First-principles data

crystal & case & theory & remark & result \\
\hline
amorphous oxide of In and Zn in the atomic ratio 1:5 & In atom (with a share of the trapped electrons; neighbours O at 2.14, 2.20, 2.33, 2.37 and 2.43 Å; nearest metal Zn at 2.90 Å; 1.94 Å from the defect) at an O vacancy (charge 0; the missing O was bonded to 2 In and 2 Zn; nearest metals Zn at 1.7 Å, In at 1.9 Å, In at 2.3 Å, Zn at 2.3 Å and Zn at 2.9 Å) & HSE06 ΔSCF on r²SCAN geometries & not checked against measurements; a learned potential made the glass; it may ionize in a larger cell & In 3d binding energy relative to the average for indium in the defect-free film -0.49 eV \\
InP & Au_In center, charge -2, atom: In with 4 P at 2.52 to 2.58 Å, 4.1 Å from the defect & HSE06 ΔSCF on r²SCAN geometries & such values missed their lab check, which had only other elements; one k-point can split like atoms by about 0.3 eV & E_B(In 3d) − E_B(In 3d, perfect crystal) -0.62 eV \\